Computed values

DFT-r2SCAN gives monoclinic Ir1 Li5 O5 (space group C2/m, #12) a calculated band gap with SOC of 0.00 eV. DFT-HSE06 gives triclinic O12 Te1 W3 (space group P1, #1) a calculated band gap with SOC of 3.32 eV. DFT-r2SCAN predicts that hexagonal Ba1 Ga6 Pt4 (space group P6̄m2, #187) has a calculated band gap with SOC of 0.00 eV. DFT-r2SCAN gives monoclinic Au6 Li5 Mg1 (space group P2/m, #10) a calculated band gap with SOC of 0.00 eV.